[PET-OMAD-S (machine-learned potential)] InGaPAs (space group P3m1), +1.6% biaxial strain in the (10-10) plane, other dimensions held: lowest zone-center optical phonon frequency (negative if imaginary) = 32.63 cm⁻¹
[PET-OMat-S (machine-learned potential)] Sc2TiGeN (space group P4/mmm): lowest zone-center optical phonon frequency (negative if imaginary) = 99.73 cm⁻¹
[DFT-r2SCAN] B7P2Bi3Sb2 (space group R3m): lowest zone-center optical phonon frequency (negative if imaginary) = 42.35 cm⁻¹
[DFT-PBEsol] M'-type YTaO4, under biaxial strain of -2% in the (100) plane: lowest zone-center optical phonon frequency (negative if imaginary) = 124.1 cm⁻¹, ⟨ε∞⟩ = 4.758, polarization-averaged long-wavelength refractive index = 2.181
[N12] Na2MgSiSe4 (space group I-42m), same cell size and shape as Na2CdSiSe4: lowest zone-center optical phonon frequency (negative if imaginary) = 64.37 cm⁻¹, ⟨ε∞⟩ = 5.412, polarization-averaged long-wavelength refractive index = 2.326, linear birefringence (e-ray index minus o-ray index) = 0.149
[PET-OMat-S (machine-learned potential)] Pd2In3 (space group P-3m1), +2% uniaxial strain along [11-20], other dimensions held: lowest zone-center optical phonon frequency (negative if imaginary) = 73.69 cm⁻¹
[SevenNet-l3i5 (machine-learned potential)] CaTi2Ir2 (space group I4/mmm), P = 2.5 GPa: lowest zone-center optical phonon frequency (negative if imaginary) = 76.02 cm⁻¹
[DFT-r2SCAN] AlB2 (space group P6/mmm), under uniaxial strain of +1% in the [0001] direction, other dimensions fixed: lowest zone-center optical phonon frequency (negative if imaginary) = 291.4 cm⁻¹
[DFT-HSE06] In4AsP3 (space group Pm-3m), under uniaxial strain of +1% in the [110] direction: lowest zone-center optical phonon frequency (negative if imaginary) = 44.23 cm⁻¹
[DFT-r2SCAN] Bi4O7 (space group P-1): lowest zone-center optical phonon frequency (negative if imaginary) = 51.50 cm⁻¹, ⟨ε∞⟩ = 6.093, polarization-averaged long-wavelength refractive index = 2.468
[SevenNet-l3i5 (machine-learned potential)] Ba2SnO4 (space group Pbam): lowest zone-center optical phonon frequency (negative if imaginary) = 64.66 cm⁻¹
[DFT-r2SCAN] V3Al (space group P4/mmm): lowest zone-center optical phonon frequency (negative if imaginary) = 185.5 cm⁻¹
[DFT-HSE06] KNa2BiBr6 (space group R3), under biaxial strain of -0.8% in the (0001) plane: lowest zone-center optical phonon frequency (negative if imaginary) = 42.56 cm⁻¹
[DFT-HSE06] NaAgIn2S4 (space group I-4), same cell size and shape as NaAgGa2S4: lowest zone-center optical phonon frequency (negative if imaginary) = 15.55 cm⁻¹
[PET-OMat-S (machine-learned potential)] Mo2NbRu2Cu (space group P4mm): lowest zone-center optical phonon frequency (negative if imaginary) = 86.79 cm⁻¹
[MACE-MPA-0 (machine-learned potential)] Pb2In2O5 (space group P4/mmm), same cell size and shape as Ba2In2O5: lowest zone-center optical phonon frequency (negative if imaginary) = -171.2 cm⁻¹